Computed values

[r²SCAN] Ge₃Pt₄SiSr₂ (space group P-4m2): electric field gradient Vzz at Sr = 0.77 ×10²¹ V/m², Sr-site field-gradient asymmetry parameter = 0.56, size of the Sr NMR quadrupolar coupling CQ = 5.69 MHz, highest NQR transition frequency for Sr = 0.925 MHz, electric field gradient Vzz at Si = -2.80 ×10²¹ V/m², Si-site field-gradient asymmetry parameter = 0.00
[r²SCAN] Cu₆Sc₅Y (space group Immm): electric field gradient Vzz at Y = -1.41 ×10²¹ V/m², Y-site field-gradient asymmetry parameter = 0.17